LiRbTeCl6 [P312] by r2SCAN (remark: without LO-TO splitting) -> highest phonon wavenumber at q = 0 (without LO–TO splitting) 300 cm^-1
ZnSc2ZrN4 [I-4] by HSE06 (remark: without LO-TO splitting) -> highest phonon wavenumber at q = 0 (without LO–TO splitting) 705 cm^-1
Bi2Pt2Pd [R-3m], under biaxial strain of +2% in the (0001) plane, other dimensions fixed by r2SCAN (remark: without LO-TO splitting) -> highest phonon wavenumber at q = 0 (without LO–TO splitting) 148 cm^-1
AgIn2PSe2 [I-4m2], +0.5% biaxial strain in the (001) plane by PET-MAD-S 1.6 (machine-learned potential) (remark: without LO-TO splitting) -> highest phonon wavenumber at q = 0 (without LO–TO splitting) 306 cm^-1
YSc2S3 [P-3m1] by r2SCAN (remark: without LO-TO splitting) -> highest phonon wavenumber at q = 0 (without LO–TO splitting) 313 cm^-1
AlGa2N3 [I-4m2] by PBEsol (remark: without LO-TO splitting) -> highest phonon wavenumber at q = 0 (without LO–TO splitting) 735 cm^-1
Ga3Pd2Ca [P6/mmm] by HSE06 (remark: without LO-TO splitting) -> highest phonon wavenumber at q = 0 (without LO–TO splitting) 253 cm^-1
SrBa3Si2S8 [C2] by HSE06 (remark: without LO-TO splitting) -> highest phonon wavenumber at q = 0 (without LO–TO splitting) 539 cm^-1
BiAl2SbO8 [Immm] by MACE-MPA-0 (machine-learned potential) (remark: without LO-TO splitting) -> highest phonon wavenumber at q = 0 (without LO–TO splitting) 710 cm^-1
NiAl4Ga [P4/mmm], on the lattice of NiAl4Si by LDA (remark: without LO-TO splitting) -> highest phonon wavenumber at q = 0 (without LO–TO splitting) 351 cm^-1
MoLuO4Br [P-1], +1.6% strain along the [001] axis, no transverse cell relaxation by PBEsol (remark: without LO-TO splitting) -> highest phonon wavenumber at q = 0 (without LO–TO splitting) 938 cm^-1
GaCo3Sc2 [R-3m] by r2SCAN (remark: without LO-TO splitting) -> highest phonon wavenumber at q = 0 (without LO–TO splitting) 342 cm^-1
Li3SbS4 [P-43m], (001) in-plane biaxial strain of +1% by r2SCAN (remark: without LO-TO splitting) -> highest phonon wavenumber at q = 0 (without LO–TO splitting) 394 cm^-1
HfZr2C3 [P3m1], -0.8% biaxial strain in the (0001) plane by PBEsol (remark: without LO-TO splitting) -> highest phonon wavenumber at q = 0 (without LO–TO splitting) 671 cm^-1
IrNaRb2O6 [Fm-3m] by SevenNet-0 (machine-learned potential) (remark: without LO-TO splitting) -> highest phonon wavenumber at q = 0 (without LO–TO splitting) 718 cm^-1
TaNb2 [C2/m], [100] axis strained uniaxially by +1.5% by MACE-MPA-0 (machine-learned potential) (remark: without LO-TO splitting) -> highest phonon wavenumber at q = 0 (without LO–TO splitting) 181 cm^-1
BaVSbO6 [P312] by PET-OMAD-S (machine-learned potential) (remark: without LO-TO splitting) -> highest phonon wavenumber at q = 0 (without LO–TO splitting) 670 cm^-1
ZnRa2SO6 [Fm-3m] by HSE06 (remark: without LO-TO splitting) -> highest phonon wavenumber at q = 0 (without LO–TO splitting) 672 cm^-1
Ag2Te [P212121] by r2SCAN (remark: without LO-TO splitting) -> highest phonon wavenumber at q = 0 (without LO–TO splitting) 160 cm^-1
AlP [P42/mnm] by PBEsol (remark: without LO-TO splitting) -> highest phonon wavenumber at q = 0 (without LO–TO splitting) 460 cm^-1
Al4CuIr2 [R-3m], +2.25% shear, axes [1-100] and [11-20] by r2SCAN (remark: without LO-TO splitting) -> highest phonon wavenumber at q = 0 (without LO–TO splitting) 373 cm^-1
InTi [P4/mmm] by HSE06 (remark: without LO-TO splitting) -> highest phonon wavenumber at q = 0 (without LO–TO splitting) 236 cm^-1
B4N2PAs [P3m1] by HSE06 (remark: without LO-TO splitting) -> highest phonon wavenumber at q = 0 (without LO–TO splitting) 1064 cm^-1
YbNi2Si2 [I4/mmm], +1.5% biaxial strain in the (100) plane, other dimensions held by PBEsol (remark: without LO-TO splitting) -> highest phonon wavenumber at q = 0 (without LO–TO splitting) 364 cm^-1
In2SeS [R3m] by PET-OMAD-S (machine-learned potential) (remark: without LO-TO splitting) -> highest phonon wavenumber at q = 0 (without LO–TO splitting) 212 cm^-1
HgCs2S2 [I4/mmm] by BEEF-vdW (remark: without LO-TO splitting) -> highest phonon wavenumber at q = 0 (without LO–TO splitting) 345 cm^-1
YCoSi [P4/nmm] by PBEsol (remark: without LO-TO splitting) -> highest phonon wavenumber at q = 0 (without LO–TO splitting) 368 cm^-1
HgCd2Se3 [Imm2] by PET-OMat-S (machine-learned potential) (remark: without LO-TO splitting) -> highest phonon wavenumber at q = 0 (without LO–TO splitting) 176 cm^-1
CuMgBa2 [R3m] by PBEsol (remark: without LO-TO splitting) -> highest phonon wavenumber at q = 0 (without LO–TO splitting) 226 cm^-1
CaAgCsTe2 [I-4m2] by PET-OMat-S+D3(BJ) (machine-learned potential) (remark: without LO-TO splitting) -> highest phonon wavenumber at q = 0 (without LO–TO splitting) 219 cm^-1
LuAsS2 [Cm] by r2SCAN (remark: without LO-TO splitting) -> highest phonon wavenumber at q = 0 (without LO–TO splitting) 370 cm^-1
Sn3Te2I2 [C2/m] by r²SCAN+rVV10 (remark: without LO-TO splitting) -> highest phonon wavenumber at q = 0 (without LO–TO splitting) 137 cm^-1